DFT results

We ran r2SCAN+rVV10 on MoOCl4 adsorbed on a full inhibitor layer of acetylacetone (enol) (bound by Hacac → C5H7O2* + ½ H2; 3.4 per nm²), less one molecule per cell, on clean (100) surface of TiN (simulation cell cross-section 1.78 nm²) and found that its shortest distance from the molecule's Cl to the surface's Ti is 2.49 Å, its vertical position of the precursor's Mo atom relative to the topmost non-hydrogen atom of the unperturbed layer, positive above is -0.7 Å and its net Bader charge on the adsorbed molecule is -1.30 e.
When MoO2Cl2 adsorbed on a full inhibitor layer of butanal (bound by butanal → C4H7O* + H*; 3.8 per nm²) on bare C54-phase TiSi$_2$(001) (simulation cell cross-section 1.57 nm²) is calculated with r2SCAN+rVV10 (remark: the reference layer relaxed to a lower form; the slab has a lower form), the shortest distance from the molecule's Cl to the surface's Ti is 2.64 Å, the shortest distance from the molecule's Mo to the surface's Si is 2.65 Å, the shortest distance from the molecule's O to the surface's Ti is 1.82 Å, the vertical position of the precursor's Mo atom relative to the topmost non-hydrogen atom of the unperturbed layer, positive above is -2.7 Å and the net Bader charge on the adsorbed molecule is -1.03 e.
When MoO2Cl2 adsorbed on a full inhibitor layer of (dimethylamino)trimethylsilane (bound by SiMe3(NMe2) + H* → SiC3H9* + C2H7N; 3.4 per nm²), less one molecule per cell, on amorphous TiO2 with 4.1 OH per nm² (1.46 nm² cell) is calculated with r2SCAN+rVV10 (remark: one patch of a glass that a learned potential made), the shortest distance from the molecule's Cl to the surface's Ti is 2.67 Å, the shortest distance from the molecule's Mo to the surface's O is 2.13 Å, the vertical position of the precursor's Mo atom relative to the topmost non-hydrogen atom of the unperturbed layer, positive above is -1.1 Å and the net Bader charge on the adsorbed molecule is -0.08 e.